{"compound": "regular Zn-O bond near the a-HfO2/a-In3GaZn2O8 interface", "system": "0.9 Å into the amorphous HfO2 from interface 1, total charge 0, reaction: among the atoms of Zn-O + HF, a step that breaks O-H and Hf-O and forms Zn-O, O-Hf and O-H", "method": "HISS", "remark": "one path at one site in one model; a more direct path may be much lower; more than one step, with one saddle converged; not checked against measurements", "saddle-point energy relative to the neutral site and HF at infinite separation [eV]": 0.54}
{"compound": "aluminum", "space_group": "Fm-3m", "system": "pulled along [100] under a steady isostatic pressure of 8 GPa, otherwise free to deform, stress and strain zeroed after pressurization", "method": "DFT-r2SCAN", "remark": "past the first instability in r2SCAN", "lateral strain ε_lat normal to the plane containing the load axis and [010] at 17.5% longitudinal tensile strain [%]": -3.6, "lateral strain ε_lat normal to the plane containing the load axis and [010] at 20% longitudinal tensile strain [%]": -3.9, "lateral strain ε_lat normal to the plane containing the load axis and [010] at 22.5% longitudinal tensile strain [%]": -4.1, "lateral strain ε_lat normal to the plane containing the load axis and [010] at 25% longitudinal tensile strain [%]": -4.3, "lateral strain ε_lat normal to the plane containing the load axis and [010] at 27.5% longitudinal tensile strain [%]": -4.5, "lateral strain ε_lat normal to the plane containing the load axis and [010] at 30% longitudinal tensile strain [%]": -4.7}
{"compound": "nickel monoaluminide", "space_group": "Pm-3m", "system": "vacancy-assisted W migration, substitutional on the Al site, paired with V_Al", "method": "PBEsol on r²SCAN geometries", "remark": "not checked against measurements; activation energies built on it missed their lab check", "activation energy for migration in three dimensions [eV]": 2.68, "maximum saddle-point energy of the dopant-moving jumps, with the lowest dopant–vacancy pair as zero [eV]": 2.68}
{"compound": "amorphous SiO2 with 4.1 OH/nm²", "system": "reaction O-H* + Ru(dmpd)2 → O-Ru(dmpd)* + Hdmpd (Ru(dmpd)2 = bis(2,4-dimethylpentadienyl)ruthenium) at a full inhibitor layer of bis(dimethylamino)dimethylsilane (bound by SiMe2(NMe2)2 + H* → SiC4H12N* + C2H7N; 2.1 per nm²), less one molecule per cell,, surface cell area 1.45 nm², p = 10 Pa", "method": "transition-state theory on ωB97M-V//r²SCAN+rVV10", "remark": "not checked against measurements; one patch of a glass that a learned potential made; the reference layer relaxed to a lower form; the slab has a lower form; with estimated vibrations", "Arrhenius activation energy for reaction from the adsorbed state (250 °C) [eV]": 1.31, "log10 k_fwd (k_fwd in s⁻¹, adsorbed reactant) at 250 °C": 1.2, "decadic logarithm of the reverse reaction rate constant, k in s⁻¹, at 250 °C": 3.4, "Arrhenius activation energy of the gaseous product's desorption step, 250 °C [eV]": 1.43, "log10 of the desorption rate constant of the gaseous product in s⁻¹ at 250 °C": 5.9, "log10 of the probability of reaction per gas-surface collision at 250 °C": -10.4}
{"compound": "HfO2 (amorphous)", "system": "reaction Hf-O + H2O → Hf-OH + H-O of one molecule with one Hf-O bond, attack at Hf 7-fold coordinated by O, leaving O 2-fold coordinated by Hf with a 113° bond angle, one 1.92 Å bond chosen for low TS and product energies", "method": "r²SCAN+rVV10", "remark": "barely checked against measurements; a learned potential made the glass; other bonds change too; probably about 0.2 eV too low, to judge by coupled cluster on molecules; the search is unsure in glasses with a metal; the attacked bond doesn't fully break", "ETS (vs. free gas + empty glass) [eV]": -1.12, "E_act with respect to the molecule's most favorable state next to the bond [eV]": 0.21}
{"compound": "a single F adatom on bare Si(100), with buckled dimers (p(2×2))", "method": "DFT-PBEsol", "remark": "the same calculation in r2SCAN+rVV10 missed its lab check on barriers", "hopping barrier along the easiest diffusion direction [eV]": 1.380}
{"compound": "tetragonal (P42/nmc) Hf0.5Zr0.5O2 with Ti on 3.12% of the cation sites", "system": "stress-free, one quasi-random Zr16Hf15TiO64 cell", "method": "DFT-r2SCAN", "remark": "not checked against measurements", "average high-frequency dielectric constant ε∞": 4.95}
{"compound": "Fe single atom on pristine GaS monolayer, free-standing", "method": "RPBE on r²SCAN+rVV10 geometries", "remark": "not checked against measurements", "through-plane migration barrier across the sheet from the deepest site [eV]": 2.01}
{"compound": "a free-standing (001) film of 6 cation layers cut from polar orthorhombic (Pca21) Hf0.5Zr0.5O2", "system": "polar axis c, Hf and Zr in alternate planes, with 1 × (Cl⁻ added on the positive face and H⁺ added on the negative face) per 26 Å² cell", "method": "one-shot HSE06 on r²SCAN+rVV10 orbitals and geometries", "remark": "not checked against measurements; sensitive to the arrangement of H; the k-mesh can miss a band edge", "ionization potential of the positively poled surface [eV]": 7.56, "ionization energy of the negative polar surface [eV]": 7.14, "depth of the conduction band minimum below the vacuum level of the positive polar face [eV]": 2.86, "EA of the negatively polarized surface [eV]": 2.44, "calculated VBM–CBM gap (counting any surface states) [eV]": 4.7}
{"compound": "a-SiN:H with 20 at.% H (Si44N62H26 model)", "system": "reaction Si-H + H2S → Si-SH + H2 of one molecule with one Si-H bond, at one 1.48 Å Si–H bond selected for a low transition-state energy, attacked Si coordinated by 1 H and 3 N, leaving H by 1 Si", "method": "r²SCAN on r²SCAN+rVV10 geometries", "remark": "barely checked against measurements; the glass is a bond-switching model; other bonds change too; probably about 0.2 eV too low, to judge by coupled cluster on molecules", "ETS (vs. free gas + empty glass) [eV]": 1.43, "E_act with respect to the molecule's most favorable state next to the bond [eV]": 1.90}
{"compound": "4H-SiC(0001), with one OH on each top Si atom", "system": "ordered monolayer of the silanetriol C12H28O3Si (O-H* + R-Si(OH)3 → O-Si(OH)2R* + H2O, R = dodecyl), 4.88 molecules/nm², 2 per cell", "method": "optB88-vdW on rev-vdW-DF2 geometries", "remark": "not checked against measurements; on the hexagonally stacked one of this polytype's two terraces; the silanes aren't cross-linked", "ΔE_rxn per molecule (vs uncoated surface + gas, negative if favourable) [eV]": -1.26}
{"compound": "the aqueous cleavage of the Si-O bond of Si(OH)2-O in the ring Si(OH)2O(SiH2O)3 (a cluster model of SiO2) by HF", "system": "3 further explicit waters, etchant at 1 mol/L, associative path", "method": "r²SCAN-D4/SMD//B3LYP-D4", "remark": "this method missed its lab check", "largest free energy barrier at 25 °C measured from the reactants or any preceding minimum [kJ/mol]": 48.9, "log10 k (Eyring, per bond, k in s⁻¹, 25 °C, 1 M etchant)": 4.2}
{"compound": "unsupported w-ZnO(0001) film (P6_3mc, 3 cation layers)", "system": "2×2 cell, with 1 × (O²⁻ added on the positive face and O²⁻ taken off on the negative face) per 36 Å² cell", "method": "r²SCAN+rVV10", "remark": "not checked against measurements", "bulk-referenced out-of-plane strain between cation planes 1 and 2 (labeled from the face with positive bound polarization charge) [%]": 0.0, "bulk-referenced out-of-plane strain between cation planes 2 and 3 (labeled from the face with positive bound polarization charge) [%]": -0.2}
{"compound": "As substituting for one Mo atom at a depth of 2.1 Å in Mo(110)", "method": "RPBE on rescaled rev-vdW-DF2 geometries", "remark": "the same calculation in rev-vdW-DF2 missed its lab check on pure metals", "E_subst for As replacing Mo, with μ(As) = E(AsH3, gas) − (3/2)E(H2, gas) and μ(Mo) = E(solid Mo) per atom [eV]": 0.28, "seg. energy (ref. like site at depth 4.4 Å, negative favors this site) [eV]": 0.18}
{"compound": "Cl on O's site in a stack of orthorhombic Hf0.5Zr0.5O2 between TiN(111) electrodes", "system": "1.6 Å from the electrode's outer plane at interface 1, at a site bonded to 3 Ti + 1 Zr, 6.3×10¹³ per cm²", "method": "LAK", "remark": "one site in one model; the defect moves or rebonds away from this site; the oxide holds a little charge at the Fermi level; only its sign was checked against measurements", "electron Schottky barrier shift (positive if the effective work function rises) [eV]": -0.02}
{"compound": "zinc-blende aluminum arsenide", "system": "C_As defect, defect charge of -1", "method": "DFT-r2SCAN", "average Bader charge of 4 Al atoms 2.0 Å from the defect center [e]": 2.06, "average Bader charge of 11 As atoms 3.9 Å from the defect center [e]": -1.98}
{"compound": "fcc Ir Σ11 (113)[1-10] symmetric tilt grain boundary containing Th solute", "system": "one segregated atom for every 0.86 nm² of boundary", "method": "DFT-r2SCAN", "remark": "not checked against measurements", "surface binding energy of the solute relative to a substitutional site in bulk Ir, negative for binding, at the most stable site on either fracture surface [eV]": -4.95}
{"compound": "gas-phase reaction Ni(CO)3(PMe3) → Ni(CO)2(PMe3) + CO", "method": "a collision-limit estimate on ωB97M(2)//PBE0-D3(BJ)", "remark": "not checked against measurements", "log10 of the upper limit to the high-pressure-limit rate constant (s⁻¹) at 200 °C": 0.4, "log10 of the upper limit to the high-pressure-limit rate constant (s⁻¹) at 300 °C": 3.6, "log10 of the upper limit to the high-pressure-limit rate constant (s⁻¹) at 400 °C": 5.8}
{"compound": "HfO2 + 3.12 at.% Mn (cation basis), orthorhombic Pbca, antipolar, with 1.56% of O sites empty to balance the dopant charge", "system": "stress-free, Hf31MnO63 SQS supercell, one configuration", "method": "r²SCAN+rVV10", "remark": "not checked against measurements", "energy relative to the polar o-phase (Pca2_1) [meV per formula unit]": -16.5}
{"compound": "NH2/NH3-terminated GaN(0001) (3:1, one ligand on every top Ga) after NH2-to-F exchange at 1.0 sites/nm²", "system": "reaction NH2(surface) + HF(g) → F(surface) + NH3(g), 1.05 nm^2 surface supercell", "method": "HSE06//r²SCAN+rVV10", "remark": "not checked against measurements; the polar slab has an unscreened field", "cumulative average reaction energy up to this coverage, starting from zero [eV]": -1.35}
{"compound": "decomposition of surface-bound CHCHCHCHCH to surface-bound CHCHCHCHC and hydrogen adatom on Ru(0001)", "method": "optB88-vdW//rev-vdW-DF2", "remark": "not checked against measurements", "reaction energy with each species adsorbed separately [eV]": -0.46}
{"compound": "gaseous PCl2(OEt)", "system": "name: dichloro(ethoxy)phosphine", "method": "ωB97M-V//ωB97X-D3(BJ)", "cation relaxation energy (E_relaxed − E_neutral geometry) [eV]": -0.88}
{"compound": "beta-silicon nitride", "system": "Fe_i defect, charge +1, spin 3/2, about S6 symmetry, nucleus: Si with 4 N at 1.72 to 1.76 Å, 3.47 Å from the atom with the most spin, mean of 6 alike", "method": "DFT-HSE06", "remark": "the isotropic part lacks core polarization", "isotropic ²⁹Si hyperfine parameter A_iso [MHz]": 0.91, "²⁹Si dipolar hyperfine coupling T (A∥ = a_iso + 2T) [MHz]": -0.35}
{"compound": "ion-pair dissociation of gaseous Ga(OH) into Ga⁺ and OH⁻ by electron impact", "method": "B2GP-PLYP-D3(BJ)//ωB97X-D3(BJ)", "remark": "not checked against measurements", "thermochemical threshold Eth(0 K) [eV]": 8.91}
{"compound": "an O vacancy in amorphous In-Zn oxide (In:Zn = 1:3)", "system": "153-atom sample no. 3, Fermi level at the conduction band minimum, against ½O2", "method": "DFT-HSE06", "remark": "a learned potential made the glass; not checked against measurements", "E_f at the most stable site (q = +2) [eV]": 1.64, "E_f at the most stable site (q = 0) [eV]": 2.57}
{"compound": "one P atom filling a single Cu vacancy 3.5 Å beneath the Al-terminated (001) facet of CuAl2 (θ)", "method": "rev-vdW-DF2", "remark": "this method missed its lab check on pure metals", "E_subst for P replacing Cu, with μ(P) = E(PH3, gas) − (3/2)E(H2, gas) and μ(Cu) = E(solid Cu) per atom [eV]": 0.78}
{"compound": "interstitial H near the Al2O3/GaN(0001) interface", "system": "3.5 Å inside GaN from interface 2, where its N face (000-1) meets Al2O3, charge +1 geometry bonded to 1 N, charge -1 geometry bonded to 3 Ga", "method": "DFT-r2SCAN", "remark": "one site in one model; the H stays a proton, with its electrons on the stack's own atoms; its depth differs with its charge; the same calculation in HSE06 missed its lab check", "disproportionation energy U_eff for 2 D^q → D^(q+1) + D^(q−1), q = 0 [eV]": -2.17}
{"compound": "4H-SiC (P63mc) with N on 1.56% of the C sites (7.6×10²⁰ cm⁻³)", "system": "periodic array of neutral dopants, site beside 4 Si (quasi-cubic), at the undoped r2SCAN lattice, site symmetry 3m, no spin-orbit coupling", "method": "HSE06 on r²SCAN geometries", "remark": "this method missed its lab check; another form is close in energy, and other methods may prefer it", "optical mass for the same number of electrons added to the frozen bands of the undoped host [mₑ]": 0.412, "rigid-band unscreened plasma energy of the pristine host at equal electron density [eV]": 1.59}
{"compound": "2H-WS2", "space_group": "P63/mmc", "system": "Sn on S's site", "method": "DD-RSH-CAM", "remark": "a charge may not be stable", "(+1/0) level relative to the valence band maximum [eV]": 0.01, "donor ionization energy (+1/0) [eV]": 1.60}
{"compound": "gaseous GaMeCl", "system": "name: chloro(methyl)gallium", "method": "binary-encounter-Bethe (BEB) theory on Hartree-Fock orbitals with an ωB97M-V threshold", "remark": "not checked against measurements", "electron-impact total ionization cross section (TICS) at 10 eV [Å²]": 0.245, "electron-impact total ionization cross section (TICS) at 12 eV [Å²]": 0.526, "electron-impact total ionization cross section (TICS) at 15 eV [Å²]": 1.65, "electron-impact total ionization cross section (TICS) at 20 eV [Å²]": 3.90, "electron-impact total ionization cross section (TICS) at 30 eV [Å²]": 6.73, "electron-impact total ionization cross section (TICS) at 50 eV [Å²]": 8.93}
{"compound": "adatom-bearing Cu(111)", "system": "reaction Cu(CH3COO)* → Cu(CH3COO)(g) at the added Cu atom (originally bonded to 3 Cu), 1.37 nm^2 surface supercell", "method": "rev-vdW-DF2//r²SCAN+rVV10", "remark": "not checked against measurements", "energy change on desorption of the etch product [eV]": 2.87}
{"compound": "amorphous InGaZnO4 of low density (5.53 g/cm³)", "system": "Ga atom (neighbours O at 1.84, 1.87 and 1.87 Å; nearest metal Zn at 2.56 Å; 2.09 Å from the defect) with the most spin in its sphere at an O vacancy (charge +1; the missing O was bonded to 2 Ga and 2 Zn; nearest metals Zn at 1.8 Å, Ga at 2.1 Å, Ga at 2.4 Å, Zn at 2.6 Å and Ga at 3.1 Å)", "method": "HSE06 on r²SCAN geometries", "remark": "not checked against measurements; a learned potential made the glass; this method's Ga and In couplings were 30 to 70% too small in two measured radicals; the isotropic part lacks core polarization; this form is never the stable one in HSE06", "⁶⁹Ga isotropic HFC constant [MHz]": 1463, "⁶⁹Ga principal hyperfine coupling (smallest in magnitude) [MHz]": 1390, "⁶⁹Ga hyperfine tensor eigenvalue of second-largest magnitude [MHz]": 1391, "largest-magnitude principal component of the gallium-69 hyperfine interaction [MHz]": 1607}